Computed values

According to r2SCAN, CsYCdTe3 [Cmcm] has a shear modulus of 12 GPa and a Young's modulus of 30 GPa. At the r2SCAN level, the (111) surface plane of double perovskite TaScCa2O6 shows a surface energy of 1.41 J/m2. According to r2SCAN, Ra2Ti3Ta4O18 [P21/c] has an energy of formation of -3.28 eV/atom. At the r²SCAN+U level, trigonal Ni5Zn4Te3O18 [P3] (remark: the magnetic order is undecided) shows a largest atomic moment of 1.70 μB, a magnetisation of 0.07 T and a lead of parallel spins over the best other order of -3 meV per magnetic atom. At the PBEsol level, orthorhombic MnNbB3 [Cmcm] shows an energy of formation of -0.68 eV/atom. At the r²SCAN+U level, tetragonal MnCa2F6 [I4/mmm] shows a bulk modulus of 97 GPa. According to r2SCAN, the (10-11) surface plane of hexagonal InHf2N [P63/mmc] has a work function of 3.87 eV. At the r2SCAN level, monoclinic Y2Sr2O5 [C2/m] shows a net moment of 0.00 μB/atom. According to r2SCAN, Mn at infinite dilution in orthorhombic TiZr2N [Immm] has a heat of solution of Mn of 0.88 eV, a heat of solution of Mn at saturation of 1.14 eV and a change of volume by one atom of Mn of -3.3 Å³. At the PBEsol level, Zr31TcN32 [Pm-3m] shows a shear modulus of 159 GPa and a Young's modulus of 400 GPa. According to a search for surface states (r²SCAN+rVV10), monoclinic Hg3TeS2 [C2] has a calculated part of the gap that surface states fill of 0.00 eV, a calculated reach of filled surface states into the gap of 0.00 eV and a calculated reach of empty surface states into the gap of 0.00 eV. According to r2SCAN, monoclinic Ti2Sc3N4 [C2/m] has a volume of 11.9 Å³/atom. At the RPA on RPBE's orbitals, for r²SCAN's lowest face level, tetragonal Au2Sc [I4/mmm] shows a surface energy by the RPA of 1.47 J/m². According to a hydrogen-like model (on r²SCAN+rVV10's band mass), Tl on the Mg site (Tl(Mg)) in tetragonal SnIn2MgAs4 [I-42m] (remark: a hydrogen-like estimate) has a defect's donor level, below the conduction-band bottom of 0.01 eV and a defect's deepest level, from the nearer band edge of 0.01 eV. At the the study of a defect (r²SCAN, against HSE06's band edges) level, Li at an interstitial site (Li(i)) in cubic Ag3Ge5P6 [I-43m] shows a defect's formation energy in mid-gap, under the growth that favours it of 1.08 eV and an interstitial's formation energy in mid-gap, from its element of -0.10 eV. According to the study of doping limits (r²SCAN, against HSE06's band edges), tetragonal CdBi2O4 [I41/amd] has a p-type doping limit above the valence-band top of 1.74 eV and a n-type doping limit below the conduction-band bottom of 1.04 eV. According to r2SCAN, the (110) surface of NbNi2Ir [Cmcm] (no spin) has a surface energy of 2.53 J/m2. According to r2SCAN, hexagonal Os2B3 [P63/mmc] has a volume of 9.6 Å³/atom. According to r2SCAN, triclinic Al8Li31K8O32 [P1] has a density of 2.37 g/cm³, an energy above competing phases of 24 meV/atom and a cohesive energy of 4.51 eV/atom. At the r²SCAN+U, scaled to measurement level, tetragonal GaSr2BaO4F [I4/mcm] shows an energy of Mn²⁺'s emission from r2SCAN+U of 2.02 eV. According to r²SCAN+rVV10, rhombohedral MnGe2S4 [R-3m] has a volume of 18.8 Å³/atom. According to a fit to the RPA's screening (on r²SCAN's bands), baddeleyite-type niobium(V) oxynitride has an inverse range of the screening of 1.49 Å⁻¹. At the r2SCAN level, CaIrGe3 [I4mm] shows a volume of 19.5 Å³/atom. At the RPA on RPBE's orbitals, for r²SCAN's lowest face level, CrB-type zirconium monosilicide shows a surface energy by the RPA of 1.85 J/m². According to r2SCAN, Sc4Te4Se [I4/m] has a shear modulus of 36 GPa and a Young's modulus of 88 GPa. According to r²SCAN, against HSE06's band edges, S at an interstitial site (S(i)) in LN-type zinc tin trioxide has a defect's donor level, below the conduction-band bottom of 0.49 eV and a defect's deepest level, from the nearer band edge of 0.49 eV. According to r²SCAN+rVV10, rhombohedral ordered InTe0.5Se0.5 [R3m] has a net moment of 0.00 μB/atom. At the r²SCAN+rVV10 level, the (001) surface of Cs5P2I [I4/mcm] (remark: may be polar) shows a surface energy of 0.21 J/m2. At the HSE06 level, rhombohedral TiGeO3 [R-3] shows a calculated least direct gap of 2.50 eV. As measured, ZnTe (F-43m) has a band gap of 2.26 eV (298 K) and a band gap of 2.28 eV (298 K). At the QSGW with the vertex level, ZnTe [F-43m] shows a band gap by QSGW with the vertex of 2.81 eV and a least direct gap by QSGW with the vertex of 2.81 eV. According to r2SCAN, cubic mercury chromium selenide (HgCr2Se4) [Fd-3m] has an energy of formation of -0.70 eV/atom. At the r²SCAN+U level, Ca4MnF10 [I4/m] (remark: the magnetic order is undecided) shows a net moment of 0.33 μB/atom.